DFT results

RPBE on rescaled rev-vdW-DF2 geometries run on single S-for-Si substitution 3.1 Å beneath the terminating Ni layer of δ-Ni2Si(100), b < a < c setting (remark: the same calculation in rev-vdW-DF2 missed its lab check on pure metals; the clean slab may be magnetic) finished: substitution energy (S taken from gaseous H2S minus H2, Si returned to solid Si) = 1.97 eV
BEEF-vdW on rescaled rev-vdW-DF2 geometries run on I_Nb defect 4.6 Å below the Nb(110) surface (remark: the same calculation in rev-vdW-DF2 missed its lab check on pure metals) finished: substitution energy (I taken from gaseous HI minus ½ H2, Nb returned to solid Nb) = 1.24 eV
r2SCAN+rVV10 on rescaled rev-vdW-DF2 geometries run on substitutional Ru at the Ti site 4.2 Å below the Al-terminated γ-TiAl(110) surface, (hkl) based on the 4-atom cell (remark: the same calculation in rev-vdW-DF2 missed its lab check on pure metals; the slab may have a lower magnetic state) finished: substitution energy (Ru taken from solid Ru, Ti returned to solid Ti) = 0.01 eV
rev-vdW-DF2 run on Ti_Al in RhAl(110) (Al/Rh-terminated, site depth 2.2 Å) (remark: this method missed its lab check on pure metals) finished: substitution energy (Ti taken from solid Ti, Al returned to solid Al) = 0.11 eV, segregation energy (from the like site 4.3 Å deep, negative if this site is favored) = -0.22 eV
RPBE on rescaled rev-vdW-DF2 geometries run on B_Si defect 2.5 Å beneath the Ni/Si-terminated (111) surface of NiSi, b < a < c setting (remark: the same calculation in rev-vdW-DF2 missed its lab check on pure metals) finished: substitution energy (B taken from gaseous BH3 minus 3/2 H2, Si returned to solid Si) = 0.47 eV, segregation energy (from the like site 4.9 Å deep, negative if this site is favored) = -0.05 eV
BEEF-vdW on rescaled rev-vdW-DF2 geometries run on Ag in place of one Pd atom in the top plane of the Pd(100) surface (remark: the same calculation in rev-vdW-DF2 missed its lab check on pure metals) finished: substitution energy (Ag taken from solid Ag, Pd returned to solid Pd) = -0.40 eV, segregation energy (from the like site 3.9 Å deep, negative if this site is favored) = -0.34 eV
rev-vdW-DF2 run on one antimony atom incorporated on the silicon sublattice in the outermost plane of the silicon-terminated (011) face of PtSi, b < a < c setting (remark: this method missed its lab check on pure metals) finished: substitution energy (Sb taken from gaseous SbH3 minus 3/2 H2, Si returned to solid Si) = -2.05 eV, segregation energy (from the like site 5.1 Å deep, negative if this site is favored) = -2.13 eV
rev-vdW-DF2 run on N in place of one Si atom 5.1 Å below the Si-terminated C49-TiSi2(021) surface, axes a < c < b, N relaxes off the site (remark: this method missed its lab check on pure metals; the real surface would probably be partly covered by its own adatoms) finished: substitution energy (N taken from gaseous NH3 minus 3/2 H2, Si returned to solid Si) = 2.72 eV
rev-vdW-DF2 run on nitrogen incorporated substitutionally at one lattice site 4.0 Å into ferromagnetic nickel from its (111) surface, off-site relaxation of N (remark: this method missed its lab check on pure metals) finished: substitution energy (N taken from gaseous NH3 minus 3/2 H2, Ni returned to ferromagnetic solid Ni) = 2.61 eV
r2SCAN+rVV10 on rescaled rev-vdW-DF2 geometries run on Ni_Rh defect 4.0 Å below the Rh(110) surface (remark: the same calculation in rev-vdW-DF2 missed its lab check on pure metals) finished: substitution energy (Ni taken from ferromagnetic solid Ni, Rh returned to solid Rh) = 0.22 eV, segregation energy (from the like site 5.2 Å deep, negative if this site is favored) = 0.02 eV
BEEF-vdW on rescaled rev-vdW-DF2 geometries run on I in place of one Si atom 0.4 Å below the Si-terminated ZrSi2(021) surface, axes c < a < b, I relaxes off the site (remark: the same calculation in rev-vdW-DF2 missed its lab check on pure metals) finished: substitution energy (I taken from gaseous HI minus ½ H2, Si returned to solid Si) = -1.49 eV, segregation energy (from the like site 5.3 Å deep, negative if this site is favored) = -3.77 eV
RPBE on r2SCAN geometries run on substitutional Ta on the Ti site in amorphous TiN, mean of the per-site values (remark: not checked against measurements; a learned potential made the glass) finished: substitution energy (against bulk Ta and bulk Ti) = 0.98 eV
r2SCAN+rVV10 on rescaled rev-vdW-DF2 geometries run on Cu in place of one Si atom 2.1 Å below the Ru/Si-terminated CsCl-type RuSi(110) surface (remark: the same calculation in rev-vdW-DF2 missed its lab check on pure metals) finished: substitution energy (Cu taken from solid Cu, Si returned to solid Si) = 1.65 eV, segregation energy (from the like site 4.2 Å deep, negative if this site is favored) = 0.22 eV
r2SCAN+rVV10 on rescaled rev-vdW-DF2 geometries run on single Mo_Ru defect on a site 3.9 Å under the stepped (10-15) surface of Ru (remark: the same calculation in rev-vdW-DF2 missed its lab check on pure metals) finished: substitution energy (Mo taken from solid Mo, Ru returned to solid Ru) = -0.34 eV
RPBE on rescaled rev-vdW-DF2 geometries run on Si-terminated TaSi2(10-12) slab with Sn substituted at one Si site 0.4 Å below the surface (remark: the same calculation in rev-vdW-DF2 missed its lab check on pure metals) finished: substitution energy (Sn taken from solid α-Sn, Si returned to solid Si) = -0.16 eV, segregation energy (from the like site 4.2 Å deep, negative if this site is favored) = -1.97 eV
RPBE on rescaled rev-vdW-DF2 geometries run on As_Cu defect 1.8 Å below the Cu(100) surface (remark: the same calculation in rev-vdW-DF2 missed its lab check on pure metals) finished: substitution energy (As taken from gaseous AsH3 minus 3/2 H2, Cu returned to solid Cu) = 0.03 eV, segregation energy (from the like site 5.4 Å deep, negative if this site is favored) = 0.20 eV